Calculated properties

Q: What does r2SCAN give for SrTe₃ (space group P4̄2₁m)?
A: The mean electron mass is 0.38 electron masses.